DFT results

diamond (C), Be–O complex (BeC–OC), charge +1, spin 1/2, about Cs symmetry, nucleus: C with 4 C at 1.53 to 1.55 Å, 2.42 Å from the atom with the most spin / DD-PBE0 on HSE06 geometries / carbon-13 contact hyperfine coupling 14.2 MHz / dipolar part of the ¹³C hyperfine interaction, (A∥ − A_iso)/2 4.83 MHz / net spin within the atom's Voronoi cell 0.034 electrons
4H-SiC [P63mc], B on C's site next to S on C's site, 4H polytype, charge 0, spin 1/2, on the hexagonal site of C and the quasi-cubic site of C, about C1 symmetry, nucleus: C with 4 Si at 1.88 to 1.89 Å, 3.56 Å from the atom with the most spin / PBEsol on HSE06 geometries (remark: probably depends on the cell's size) / carbon-13 contact hyperfine coupling 30.9 MHz / dipolar part of the ¹³C hyperfine interaction, (A∥ − A_iso)/2 0.12 MHz / net spin within the atom's Voronoi cell 0.006 electrons